First-principles data

Crystal, Symmetry, Case, Method, Remark, Result
C15 YAl2, -, "Si atom occupying an Al lattice site, site fraction 1/16", DFT (LDA), -, DOS near EF (about ±0.4 eV) 0.473 states/eV per atom
zeta′-Au5Sn, -, "neutral Sn vacancy defect, periodic cell with 24 atoms", DFT-PBE, doubtful, DOS near EF (about ±0.4 eV) 0.359 states/eV per atom
CuMnSb, I-4m2, "neutral O interstitial, 24-atom cell", DFT (LDA), -, DOS near EF (about ±0.4 eV) 0.463 states/eV per atom; net spin magnetisation per cell 0.090 Bohr magnetons; highest spin moment of any atom 3.897 Bohr magnetons
SnSi2, P3m1, "neutral Si-on-Sn antisite (site 2 of 4), periodic cell with 36 atoms", DFT-PBEsol, -, DOS near EF (about ±0.4 eV) 0.098 states/eV per atom
Rh2CdPbGe2, Cm, -, SCAN, -, DOS near EF (about ±0.4 eV) 0.483 states/eV per atom
HfZrSe2Te2, P3m1, -, DFT-PBEsol, "doubtful: the k-mesh, or the interpolation on it, may be too coarse", DOS near EF (about ±0.4 eV) 0.243 states/eV per atom
ThNi2, Fd-3m, "Au substituting for Ni, 1 in 16", DFT-r2SCAN, -, DOS near EF (about ±0.4 eV) 1.024 states/eV per atom
TiWAl6, Cmmm, "neutral Ti vacancy defect, periodic cell with 32 atoms", DFT-PBEsol, -, DOS near EF (about ±0.4 eV) 0.325 states/eV per atom